Simulation summary

## CaAg12 (I4/mmm, #139)
r2SCAN meta-GGA results
E_f: -0.05 eV per atom

## CuAl (Pnma, #62)
r2SCAN meta-GGA results
E_f: -0.21 eV per atom
experimental value: CuAl (η2, C2/m): formation enthalpy = -39.9 kJ/mol

## BiZnF5 (P21/c)
r2SCAN meta-GGA results
E_f: -2.54 eV per atom

## P2Te (C2/m, #12)
r²SCAN+rVV10 results
E_f: 0.10 eV per atom

## Sr3Al2Ge2 (C2/m, #12)
r2SCAN meta-GGA results
E_f: -0.51 eV per atom

## CsKCaCl4 (I4mm, #107)
r²SCAN+rVV10 results
E_f: -2.52 eV per atom

## C12H10Br3N3O2 (P-1, #2)
r²SCAN+rVV10 results
E_f: -0.18 eV per atom

## Y3Pd2AgIn3 (P-62m, #189)
r2SCAN meta-GGA results
E_f: -0.78 eV per atom

## lithium metaniobate (C2/c, #15)
r2SCAN meta-GGA results
E_f: -2.74 eV per atom
experimental value: LiNbO3 (R3c): formation enthalpy = -1338 kJ/mol

## CsCeSeS (P-6m2)
r²SCAN+rVV10 results
E_f: -2.08 eV per atom

## Rb2YInI6 (R3)
r²SCAN+rVV10 results
E_f: -1.42 eV per atom

## C12H14Cl2N2Sn (P21/c)
r²SCAN+rVV10 results
E_f: -0.15 eV per atom

## PdCu2Au6 (C2/m, #12)
r2SCAN meta-GGA results
E_f: -0.06 eV per atom

## Mg3Rh4As (I4/mmm)
r2SCAN meta-GGA results
E_f: -0.59 eV per atom

## PuI2Cl (Immm, #71)
r²SCAN+rVV10 results
E_f: -1.73 eV per atom

## HfZr3Rh2 (P4mm, #99)
r2SCAN meta-GGA results
E_f: -0.60 eV per atom